Simulation summary

[DFT (r2SCAN)] TiO2 (space group P42/mnm), rutile-type structure, in shear on (110) along [001], other stresses relaxed (remark: past the first instability in r2SCAN): distance between the Ti-O neighbours that the load stretches most (at 3.5% shear strain) = 1.983 Å, distance between the Ti-O neighbours that the load stretches most (at 7% shear strain) = 1.991 Å, distance between the Ti-O neighbours that the load stretches most (at 10.5% shear strain) = 2.004 Å, distance between the Ti-O neighbours that the load stretches most (at 14% shear strain) = 2.024 Å, distance between the Ti-O neighbours that the load stretches most (at 17.5% shear strain) = 2.053 Å, distance between the Ti-O neighbours that the load stretches most (at 21% shear strain) = 2.095 Å